Calculated properties

crystal	space group	theory	net magnetic moment [μB per atom]
NiMnTiO4	Imma, No. 74	r2SCAN	0.4
ReAlGe	P4/nmm, No. 129	r2SCAN	0.0
ThClF3	C2/m	HSE06	0.0
Cs2Rb5K2Br9	Amm2, No. 38	r²SCAN+rVV10	0.0